crystal  symmetry  case  functional  remark  energy of substitution [eV]
FeKO2  No. 122  lead replacing iron, 1/8 substitution  OFR2  doubtful: it includes the strain energy of another functional's geometry  2.09
CoNbSi  No. 129  gallium replacing silicon, 1/8 substitution  PBEsol  -  1.33
C3N3Nb2Zr4  No. 12  bismuth replacing zirconium, 1/12 substitution  HSE06  doubtful: it includes the strain energy of another functional's geometry  8.02
MgPSr3  No. 221  arsenic replacing phosphorus, 1/8 substitution  r2SCAN+SOC  -  0.01
As2In4PSb  No. 121  zinc replacing indium, 1/16 substitution  PBEsol  -  0.49
zinc-blende Si0.5Ge0.5  No. 216  lithium replacing silicon, 1/27 substitution  r2SCAN  doubtful  1.77
Bi5La3Ti  No. 193  potassium replacing lanthanum, 1/12 substitution  r2SCAN  -  1.94
TiGeSe6  P-1  Zr substituting for Ti, 1 in 4  vdW-DF3-opt2  doubtful: it includes the strain energy of another functional's geometry  -0.57
Bi3Sb3Se2Te7  No. 156  sulfur replacing tellurium (site 7 of 7), 1/21 substitution  r2SCAN+D3(BJ)  -  -0.21
Ba2MgO3  C2/c  As substituting for O (site 1 of 4), 1 in 12  MACE-MPA-0 (machine-learned potential)  -  5.43
Ir5Sn7  No. 107  gallium replacing tin (site 2 of 3), 1/21 substitution  HSE06  doubtful: it includes the strain energy of another functional's geometry  0.09
ZrS  P4/nmm  Au substituting for Zr, 1 in 16  AM05  doubtful: it includes the strain energy of another functional's geometry  2.55